Computed values

Calculations on Ti substituting for Co at the coincidence interface of Si-terminated CoSi2(111) with Ti(0001) (one solute atom per 0.86 nm², matched at 7:12 surface cells, rotated by 10.9°, Ti strained by -2.2% and -2.2%) with r2SCAN (remark: not checked against measurements; an idealized interface, with no sites tried inside the Ti; the partner has distorted; the host has moments that may be an artifact; the interface was relaxed in a higher electronic state; the conductor would break within itself first) yield a free-surface segregation energy from its most stable form, off the lattice sites beside an empty Co site, in bulk CoSi2 (negative if bound) (solute on the CoSi2 fracture surface) of -0.38 eV.